DFT results

Task: estimate the PBEsol ΔSCF on r²SCAN+rVV10 geometries result for a surface Hf atom (bonded to 6 O, and to N of the adsorbate; 1.8 Å below the adsorbate-free surface's top heavy atom; one of 2 alike) beside the adsorbed product of the step O-Hf(NEtMe)3* + O3 → O-Hf(NEtMe)2(NMeCHMe-OOOH)* (earlier: Hf(NEtMe)4 binds at O-H and loses NEtMe as HNEtMe) on hydroxylated m-HfO₂(1̄11) with terminal and bridging OH coverages of 2.3 and 2.3 nm⁻² (coverage 0.76 per nm²) (remark: its lab check passed, but had no case like this; its calibration, in a metal, may not carry over; the product may have lower forms; less sure for a transition metal in a compound).
Answer: Hf 4f7/2 XPS peak position on a binding-energy scale zeroed at the adsorbate-free surface's vacuum level and calibrated with one measured line 20.98 eV

Q: What does PBEsol ΔSCF on r²SCAN+rVV10 geometries give for a Hf atom (in HfI3; bonded to 3 I, and to O of the surface) of reacted HfI4 (split into HfI3 (on O) and I (on Si)) on non-crystalline SiO₂ carrying 4.1 Si-CH₃ terminations per nm² of surface (coverage 0.69 per nm²) (remark: its lab check passed, but had no case like this; one small patch, and a learned potential made the glass; its calibration, in a metal, may not carry over; other products may be lower; less sure for a transition metal in a compound)?
A: The Hf 4f7/2 XPS peak position on a binding-energy scale zeroed at the adsorbate-free surface's vacuum level and calibrated with one measured line is 21.75 eV.